{"formula": "ordered Hf₀.₂₅Ti₀.₇₅Si", "sg": "Pmn2₁", "case": "Pmn21 order with 20% unlike pairs", "xc": "PBEsol", "remark": "doubtful: it includes the strain energy of another functional's geometry", "E_rel (reference: P21/m ordering, 30% unlike pairs) [meV per atom]": -7.092}